Calculations on orthorhombic lithium silver fluoride LiAgF3 (space group Pnma, orthorhombic) with r2SCAN yield a theoretical E_g of 0.5 eV.
Calculations on orthorhombic manganese iron aluminum oxide MnFeAlO4 (space group Imma, orthorhombic) with r²SCAN+U yield a density of 4.65 g cm⁻³ and a formation energy ΔE_cp relative to the most competing phases of 69 meV/atom.
With r²SCAN+rVV10, we obtain for monoclinic HgB2O4 (space group P21/c, monoclinic) a mean atomic volume of 12 A^3/atom.
With r2SCAN, we obtain for orthorhombic silver magnesium fluoride AgMgF5 (space group Imma, orthorhombic) a first-step weight loss due to F2 release of 2.9 %.
Calculations on triclinic Na8Sr3MgNi4F24 (space group P1, triclinic) with r2SCAN yield a density of 3.83 g cm⁻³, a formation energy ΔE_cp relative to the most competing phases of 33 meV/atom and a cohesive energy per atom of 4.48 eV/atom.
With PBEsol, we obtain for cubic rubidium silver iridium fluoride Rb2AgIrF6 (space group Fm-3m, cubic) a theoretical E_g of 1.3 eV.
Calculations on triclinic chromium vanadium oxide CrV2O7 (space group P-1, triclinic) (compare: mixture) with BEEF-vdW against the same mixture (remark: relaxed again into space group R-3) yield a BEEF-vdW energy relative to the mixture of competing phases of 21 meV/atom.
With r²SCAN+rVV10, we obtain for rhombohedral lithium lanthanum germanide Li4LaGe2 (space group R-3m, rhombohedral) a magnetic moment per atom of 0.0 μ_B/atom.
Calculations on orthorhombic manganese nickel phosphide MnNi2P2 (space group Fmmm, orthorhombic) with r²SCAN+rVV10 yield a mean atomic volume of 13 A^3/atom.
Calculations on tetragonal thulium scandium sulfide Tm3Sc4S8 (space group P4/mmm, tetragonal) with PBE yield a density of 5.23 g cm⁻³, a formation energy ΔE_cp relative to the most competing phases of 58 meV/atom and a density of states at the Fermi energy of 0.39 per eV per atom.
With r2SCAN, we obtain for orthorhombic lithium copper ruthenium oxide LiCuRu2O6 (space group Immm, orthorhombic) (remark: the magnetic order is undecided) a magnetic moment per atom of 0.4 μ_B/atom.
With r2SCAN, we obtain for NaMn4O8 (space group I4/m) a density of 4.55 g cm⁻³, a cohesive energy per atom of 4.87 eV/atom and a density of states at the Fermi energy of 0.27 per eV per atom.